* β-Si3N4(0001) with Cl and NH coverages of 6.0 and 6.0 nm⁻², reaction N-H* + HfCp(NMe2)3 → N-Hf(C5H5)(NMe2)2* + HNMe2 (HfCp(NMe2)3 = (cyclopentadienyl)tris(dimethylamido)hafnium), 1.50 nm² cell, gas at 10 Pa: transition-state theory on r²SCAN+rVV10 (remark: this method missed its lab check on sticking probabilities; a higher saddle may lie on the way; an unconfirmed saddle; an upper limit; the final products' energy is unknown; the product isn't quite the equation's; with estimated vibrations) lg(r_net / s⁻¹) per site, competing pathways excluded, T = 150 °C -40.1, lg(r_net / s⁻¹) per site, competing pathways excluded, T = 250 °C -33.7, lg(r_net / s⁻¹) per site, competing pathways excluded, T = 350 °C -29.3, lg(r_net / s⁻¹) per site, competing pathways excluded, T = 450 °C -26.1
* TiN(111), with a full layer of O in the places of the next N, and H on one O in three, carrying the product of Ru(chd)(CO)3 → Ru(chd)(CO)2* + CO, reaction Ru(chd)(CO)2* + H2 → Ru(chd)(CO)2(H2) (which leaves the surface), 0.93 nm² cell, gas at 10 Pa: transition-state theory on rev-vdW-DF2//r²SCAN+rVV10 (remark: not checked against measurements) lg(r_net / s⁻¹) per site, competing pathways excluded, T = 150 °C -1.7, lg(r_net / s⁻¹) per site, competing pathways excluded, T = 250 °C -0.6, lg(r_net / s⁻¹) per site, competing pathways excluded, T = 350 °C 0.1, lg(r_net / s⁻¹) per site, competing pathways excluded, T = 450 °C 0.6